Simulation summary

| compound | system | functional | remark | optical effective mass of the holes [m_e] | unscreened plasma energy [eV] |
|---|---|---|---|---|---|
| 4H-SiC (P63mc) with B on 2.78% of the Si sites (1.3×10²¹ cm⁻³) | periodic array of neutral dopants, site beside 4 C (hexagonal), at the undoped r2SCAN lattice, site symmetry 3m, no spin-orbit coupling | TASK on r2SCAN geometries | the same calculation in HSE06 missed its lab check; another form is close in energy, and other methods may prefer it | 1.00 | 1.36 |
| Ga-substituted Si3Ge (P-4m2, 2.08% of Si atoms replaced, dopant density 7.5×10²⁰ cm⁻³) | ordered alloy, periodic array of neutral dopants, site beside 2 Si and 2 Ge, at the undoped r2SCAN lattice, site symmetry mm2, no spin-orbit coupling | TASK on r2SCAN geometries | the same calculation in HSE06 missed its lab check; another form is close in energy, and other methods may prefer it | 0.318 | 1.81 |
| InP (F-43m) with 6.25% of the P atoms replaced by Ge (1.2×10²¹ cm⁻³) | ordered doping with neutral centers, lattice parameters constrained to undoped r2SCAN+rVV10 values, excluding spin-orbit coupling | HSE06 on r2SCAN geometries | this method missed its lab check; the mass is rough, as the band is strongly mixed | 0.498 | 1.84 |
| Al-doped 4H-SiC (P6₃mc, 1.0×10²¹ cm⁻³, 2.08% of Si sites substituted) | neutral impurity under periodic boundary conditions, hexagonal-layer site surrounded by 4 C, site-symmetry group 3m, cell held at the undoped r2SCAN lattice, without spin-orbit coupling | r2SCAN | the same calculation in HSE06 missed its lab check; another form is close in energy, and other methods may prefer it | 1.17 | 1.09 |
| Ga-substituted Si3Ge (P-4m2, 3.12% of Ge atoms replaced, dopant density 3.8×10²⁰ cm⁻³) | ordered alloy supercell, periodic charge-neutral doping, pristine r2SCAN lattice constants, SOC not included | r2SCAN | the same calculation in HSE06 missed its lab check | 0.330 | 1.26 |
| cubic SiC (3C, F-43m) with 6.25% of the carbon atoms replaced by boron (3.0×10²¹ cm⁻³) | periodically repeated neutral dopants, lattice constants fixed at the undoped r2SCAN values, no SOC | TASK on r2SCAN geometries | the same calculation in HSE06 missed its lab check; the mass is rough, as the band is strongly mixed | 0.690 | 2.46 |
| F-43m SiGe containing 8.7×10²⁰ cm⁻³ of Al_Ge defects (3.7% of Ge sites) | ordered alloy supercell, periodic charge-neutral doping, pristine r2SCAN lattice constants, SOC not included | LAK on r2SCAN geometries | the same calculation in HSE06 missed its lab check | 0.350 | 1.85 |
| V-doped 2H-MoS2 (P63/mmc) with 2% of Mo sites substituted (3.7×10²⁰ cm⁻³) | bulk layered compound, periodic impurities in the neutral charge state, lattice vectors from r2SCAN+rVV10 before doping, SOC off | r2SCAN on r2SCAN+rVV10 geometries | the same calculation in HSE06 missed its lab check | 0.806 | 0.795 |
| InP (F-43m) with Ge on 3.12% of the P sites (6.1×10²⁰ cm⁻³) | periodic array of neutral dopants, at the undoped r2SCAN+rVV10 lattice, no spin-orbit coupling | LAK on r2SCAN geometries | the same calculation in HSE06 missed its lab check; the mass is rough, as the band is strongly mixed | 0.559 | 1.23 |
| N-doped 2H-WS2 (P63/mmc) with 1.56% of S sites substituted (5.7×10²⁰ cm⁻³) | bulk layered compound, periodic impurities in the neutral charge state, lattice vectors from r2SCAN+rVV10 before doping, SOC off | TASK on r2SCAN+rVV10 geometries | the same calculation in HSE06 missed its lab check; the mass is rough, as the band is strongly mixed | 0.864 | 0.958 |
| Ta-doped 2H-MoSe2 (P63/mmc) with 2% of Mo sites substituted (3.2×10²⁰ cm⁻³) | bulk layered compound, periodic impurities in the neutral charge state, lattice vectors from r2SCAN+rVV10 before doping, SOC off | LAK on r2SCAN+rVV10 geometries | the same calculation in HSE06 missed its lab check | 0.983 | 0.673 |
| diamond-structure Si (Fd-3m) in which B replaces 0.781% of the atoms (N_B = 3.9×10²⁰ cm⁻³) | periodically repeated neutral dopants, lattice constants fixed at the undoped r2SCAN values, no SOC | LAK on r2SCAN geometries | the same calculation in HSE06 missed its lab check | 0.362 | 1.21 |
| B-substituted Si3Ge (P-4m2, 2.08% of Si atoms replaced, dopant density 7.5×10²⁰ cm⁻³) | ordered alloy, periodic array of neutral dopants, site beside 4 Si, at the undoped r2SCAN lattice, site symmetry -42m, no spin-orbit coupling | LAK on r2SCAN geometries | the same calculation in HSE06 missed its lab check; another form is close in energy, and other methods may prefer it | 0.361 | 1.70 |
| As-doped 2H-WSe2 (P63/mmc) with 1.56% of Se sites substituted (5.0×10²⁰ cm⁻³) | bulk layered compound, periodic impurities in the neutral charge state, lattice vectors from r2SCAN+rVV10 before doping, SOC off | LAK on r2SCAN+rVV10 geometries | the same calculation in HSE06 missed its lab check; the sampled k-points may miss some valleys | 0.882 | 0.888 |
| diamond-structure Si (Fd-3m) in which Ga replaces 0.781% of the atoms (N_Ga = 3.9×10²⁰ cm⁻³) | periodically repeated neutral dopants, lattice constants fixed at the undoped r2SCAN values, no SOC | LAK on r2SCAN geometries | the same calculation in HSE06 missed its lab check | 0.378 | 1.19 |
| SiGe (F-43m) with Al on 1.56% of the Si sites (3.7×10²⁰ cm⁻³) | ordered alloy, periodic array of neutral dopants, at the undoped r2SCAN lattice, no spin-orbit coupling | TASK on r2SCAN geometries | the same calculation in HSE06 missed its lab check | 0.280 | 1.34 |
| heavily gallium-doped silicon (Fd-3m, 3.12% of sites substituted, 1.5×10²¹ cm⁻³) | periodically repeated neutral dopants, lattice constants fixed at the undoped r2SCAN values, no SOC | HSE06 on r2SCAN geometries | this method missed its lab check | 0.385 | 2.36 |
| 2H-WSe2:Ta (P63/mmc, 12.5% W-site substitution, [Ta] = 2.0×10²¹ cm⁻³) | bulk layered compound, periodic impurities in the neutral charge state, lattice vectors from r2SCAN+rVV10 before doping, SOC off | r2SCAN on r2SCAN+rVV10 geometries | the same calculation in HSE06 missed its lab check; the sampled k-points may miss some valleys | 0.925 | 1.73 |
| Al-doped 4H-SiC (P6₃mc, 3.0×10²¹ cm⁻³, 6.25% of Si sites substituted) | neutral impurity under periodic boundary conditions, hexagonal-layer site surrounded by 4 C, site-symmetry group 3m, cell held at the undoped r2SCAN lattice, without spin-orbit coupling | HSE06 on r2SCAN geometries | this method missed its lab check; another form is close in energy, and other methods may prefer it; the mass is rough, as the band is strongly mixed | 1.23 | 1.84 |
| P-doped 2H-MoS2 (P63/mmc) with 2.08% of S sites substituted (7.7×10²⁰ cm⁻³) | bulk layered compound, periodic impurities in the neutral charge state, lattice vectors from r2SCAN+rVV10 before doping, SOC off | TASK on r2SCAN+rVV10 geometries | the same calculation in HSE06 missed its lab check | 0.860 | 1.11 |
| Si3Ge (P-4m2) with In on 1.56% of the Ge sites (1.9×10²⁰ cm⁻³) | ordered alloy, periodic array of neutral dopants, at the undoped r2SCAN lattice, no spin-orbit coupling | LAK on r2SCAN geometries | the same calculation in HSE06 missed its lab check; the mass is rough, as the band is strongly mixed | 0.359 | 0.850 |
| Si3Ge (P-4m2) with In on 2.08% of the Ge sites (2.5×10²⁰ cm⁻³) | ordered alloy, periodic array of neutral dopants, at the undoped r2SCAN lattice, no spin-orbit coupling | TASK on r2SCAN geometries | the same calculation in HSE06 missed its lab check | 0.302 | 1.07 |
| As-doped 2H-WS2 (P63/mmc) with 1% of S sites substituted (3.7×10²⁰ cm⁻³) | bulk layered compound, periodic impurities in the neutral charge state, lattice vectors from r2SCAN+rVV10 before doping, SOC off | TASK on r2SCAN+rVV10 geometries | the same calculation in HSE06 missed its lab check | 0.699 | 0.852 |
| 2H-MoS2:V (P63/mmc, 12.5% Mo-site substitution, [V] = 2.3×10²¹ cm⁻³) | bulk layered compound, periodic impurities in the neutral charge state, lattice vectors from r2SCAN+rVV10 before doping, SOC off | TASK on r2SCAN+rVV10 geometries | the same calculation in HSE06 missed its lab check; the band is ill-defined at some k-points | 0.945 | 1.83 |